Simulation summary

Calculations on D022 TaNi₃ with DFT-PBEsol yield a theoretical band gap of 0.00 eV.